First-principles data

Task: estimate the r2SCAN+rVV10 result for KBa15Fe8S32 (#8).
Answer: density 4.16 g cm⁻³, ΔE vs. competing phases 40 meV per atom, E_coh 4.65 eV per atom and DOS at the Fermi level 0.16 per eV per atom

Q: What does r²SCAN give for In2GaAs3 (#156)?
A: The density is 5.45 g cm⁻³, the ΔE vs. competing phases is 29 meV per atom and the E_coh is 3.09 eV per atom.

Task: estimate the vdW-DF-cx result for GeAs (#187).
Answer: density 5.20 g cm⁻³, ΔE vs. competing phases 31 meV per atom and DOS at the Fermi level 0.09 per eV per atom
Experiment gives GeAs (tetragonal high-pressure phase (distorted NaCl), quenched, I4mm) a density of 6.1 g/cm³ (X-ray density).

Task: estimate the r²SCAN result for Ir3Be2Al (P-3m1).
Answer: density 14.64 g cm⁻³, ΔE vs. competing phases 30 meV per atom, E_coh 6.16 eV per atom and DOS at the Fermi level 0.37 per eV per atom

Q: What does r²SCAN give for ScCoGa4Ge (#123)?
A: The density is 6.77 g cm⁻³, the E_coh is 3.79 eV per atom and the DOS at the Fermi level is 0.372 per eV per atom.

Task: estimate the r²SCAN result for Ac2NTe (#129).
Answer: density 8.36 g cm⁻³, E_coh 5.08 eV per atom and DOS at the Fermi level 0.481 per eV per atom

Q: What does PBEsol give for Mg24Pt16Zn9 (#160)?
A: The density is 8.60 g cm⁻³, the ΔE vs. competing phases is 37 meV per atom and the DOS at the Fermi level is 0.38 per eV per atom.

Q: What does r²SCAN give for TaFeOsAl (F-43m)?
A: The density is 13.58 g cm⁻³, the ΔE vs. competing phases is 7 meV per atom and the E_coh is 6.55 eV per atom.

Task: estimate the r2SCAN+rVV10 result for CsHf2Ge2As2 (#139).
Answer: density 8.23 g cm⁻³, ΔE vs. competing phases 24 meV per atom, E_coh 4.80 eV per atom and DOS at the Fermi level 0.18 per eV per atom

Task: estimate the r²SCAN result for YbIr3Ge2 (Imma).
Answer: density 14.58 g cm⁻³, ΔE vs. competing phases 42 meV per atom, E_coh 5.80 eV per atom and DOS at the Fermi level 0.97 per eV per atom

Task: estimate the r²SCAN result for LuHf2Ta4N8 (#63).
Answer: density 13.43 g cm⁻³, ΔE vs. competing phases 136 meV per atom, E_coh 7.30 eV per atom and DOS at the Fermi level 0.30 per eV per atom

Task: estimate the r²SCAN result for Rh5Cu (#123).
Answer: density 11.93 g cm⁻³, ΔE vs. competing phases 35 meV per atom, E_coh 5.13 eV per atom and DOS at the Fermi level 1.26 per eV per atom

Task: estimate the r²SCAN result for K2PdSnSe4 (#140).
Answer: density 4.60 g cm⁻³, ΔE vs. competing phases -4 meV per atom and E_coh 3.29 eV per atom

Q: What does r2SCAN+rVV10 give for HgMo2Te4 (#164)?
A: The density is 8.21 g cm⁻³, the ΔE vs. competing phases is 10 meV per atom and the E_coh is 3.50 eV per atom.

Task: estimate the r²SCAN result for Ni5Pt4 (#12).
Answer: density 15.14 g cm⁻³, E_coh 5.19 eV per atom and DOS at the Fermi level 0.592 per eV per atom

Q: What does r²SCAN give for Gd2Sn2O7 (Fd-3m)?
A: The density is 7.67 g cm⁻³, the ΔE vs. competing phases is -91 meV per atom and the E_coh is 5.93 eV per atom.

Task: estimate the r²SCAN result for La2Y5Hf6N15 (Cm).
Answer: density 8.62 g cm⁻³ and ΔE vs. competing phases 20 meV per atom

Task: estimate the r²SCAN result for Ti4GaC3Sb (#160).
Answer: density 5.81 g cm⁻³, ΔE vs. competing phases 49 meV per atom, E_coh 6.01 eV per atom and DOS at the Fermi level 0.28 per eV per atom

Task: estimate the r²SCAN result for ThHfO4 (#15).
Answer: density 9.69 g cm⁻³, ΔE vs. competing phases 52 meV per atom and E_coh 7.89 eV per atom

Q: What does r2SCAN+rVV10 give for RaBa(O2)2 (#11)?
A: The density is 6.91 g cm⁻³, the ΔE vs. competing phases is 25 meV per atom and the E_coh is 4.60 eV per atom.

Q: What does r²SCAN give for Li2Ba4Si4O12Te (#121)?
A: The density is 3.82 g cm⁻³, the ΔE vs. competing phases is 36 meV per atom and the E_coh is 5.86 eV per atom.

Q: What does HSEsol give for GdGa18B5N24 (#1)?
A: The density is 6.03 g cm⁻³ and the ΔE vs. competing phases is 211 meV per atom.

Task: estimate the r²SCAN result for LiMgNi3Al2 (#107).
Answer: density 4.78 g cm⁻³, ΔE vs. competing phases 41 meV per atom, E_coh 3.89 eV per atom and DOS at the Fermi level 0.51 per eV per atom

Q: What does r²SCAN give for ordered Sr5.5Ca0.5Si2Se5 (#11)?
A: The density is 4.08 g cm⁻³, the ΔE vs. competing phases is 41 meV per atom and the E_coh is 4.42 eV per atom.